With HSE, we obtain for Fe2Al3Ga [C2] a formation energy per atom of 0.14 eV/atom.
With r²SCAN, we obtain for HfTi3C2 [Pm] a density of states within about 0.2 eV of the Fermi energy of 0.631 states/eV per atom, an intraband plasma frequency ω_p (isotropic average) of 3.378 eV and an orientation-averaged ρλ product of 14.20 10⁻¹⁶ Ω m².
With MACE-MPA-0 (machine-learned potential), we obtain for Cs2MoOBr5 [I4mm] (remark: without LO-TO splitting) a highest-frequency Γ mode without LO–TO splitting of 877 cm-1.
With DFT-LDA, we obtain for Ru3Sb2 [P-3m1] (remark: doubtful: it includes the strain energy of another functional's geometry) a formation energy per atom of 0.35 eV/atom.